RbMnCu3As2 (space group Pnma, #62) | r2SCAN+rVV10 | formation energy from the elements -0.25 eV per atom
Sr2CoReO6 (space group I4/m, #87) | DFT (PBE) | density 6.88 g cm⁻³ | E_coh per atom 5.55 eV per atom
strontium azide (space group Fddd, #70) | DFT (r2SCAN) | density 2.73 g cm⁻³ | E_hull (compound itself excluded from the hull) 60 meV per atom | E_coh per atom 4.59 eV per atom; vs experiment: density 2.73 g/cm³
Pd3S4Cl2 (space group C2/m, #12) | hybrid DFT (HSE06) | calculated smallest direct band-gap energy E_g,dir 1.34 eV
K2MnF6 (space group P-3m1) | r2SCAN+U | density 3.28 g cm⁻³ | E_hull (compound itself excluded from the hull) -63 meV per atom; vs experiment: density 3.125 g/cm³ (trigonal, K2GeF6 type, X-ray diffraction)
CaNbF7 (space group Pmmn, #59) | hybrid DFT (HSE06) | magnetic moment 0.00 μ_B/atom
RbCoCrF6 (space group F-43m, #216), transition: Curie | r2SCAN linear response, Monte Carlo | linear-response Curie temperature T_C 104 K
Sr3Mn2O5(OH)2 (space group C2, #5) | r2SCAN+rVV10 | formation energy from the elements -2.42 eV per atom
LiMoO2 (space group I41/amd, #141) | r2SCAN+U | magnetic moment 0.00 μ_B/atom
BaSn(SO4)2 (space group C2, #5) | DFT (PBE) | magnetic moment 0.00 μ_B/atom
Sr3Ru2Tc2O12 (space group P-4, #81) | DFT (r2SCAN) | formation energy from the elements -2.04 eV per atom
LiMnCl3 (space group P1, #1) | DFT (r2SCAN) | largest site-resolved magnetic moment 4.43 Bohr magnetons | magnetization 0.00 T | energy of the lowest non-ferromagnetic order relative to the ferromagnetic state -17 meV per magnetic atom